Computed values

PBEsol, quasi-harmonic to first order predicts that MgCu4P2 in #136 has an average linear thermal expansion coefficient at room temperature (PBEsol) of 16.8 ppm/°C, an average linear thermal expansion coefficient from 300 to 1000 K calculated with PBEsol of 17.7 ppm/°C, a thermodynamic Gruneisen parameter γ_th from PBEsol at room temperature of 2.11 and a thermal pressure coefficient αK_T at room temperature (PBEsol) of 6.06 MPa/K. PBEsol, quasi-harmonic to first order predicts that RuC in #216 has an average linear thermal expansion coefficient at room temperature (PBEsol) of 2.1 ppm/°C, an average linear thermal expansion coefficient from 300 to 1000 K calculated with PBEsol of 3.3 ppm/°C and a thermodynamic Gruneisen parameter γ_th from PBEsol at room temperature of 0.66.